Computed values

r2SCAN + spin-orbit coupling predicts that p-type transport in SnZnMgSe$_4$ in I$\bar{4}$ has an absolute Seebeck coefficient S(T = 300 K) at doping level N = 1e+18 cm⁻³ of 503 μV K⁻¹, an absolute Seebeck coefficient S(T = 300 K) at doping level N = 1e+19 cm⁻³ of 315 μV K⁻¹, an absolute Seebeck coefficient S(T = 300 K) at doping level N = 1e+20 cm⁻³ of 165 μV K⁻¹ and an absolute Seebeck coefficient S(T = 300 K) at doping level N = 1e+21 cm⁻³ of 65 μV K⁻¹.

HSE06 + spin-orbit coupling gives electron transport in Mo$_3$Se$_4$S$_2$ in P3m1 an absolute Seebeck coefficient S(T = 300 K) at doping level N = 1e+18 cm⁻³ of -476 μV K⁻¹, an absolute Seebeck coefficient S(T = 300 K) at doping level N = 1e+19 cm⁻³ of -279 μV K⁻¹, an absolute Seebeck coefficient S(T = 300 K) at doping level N = 1e+20 cm⁻³ of -94 μV K⁻¹ and an absolute Seebeck coefficient S(T = 300 K) at doping level N = 1e+21 cm⁻³ of -11 μV K⁻¹.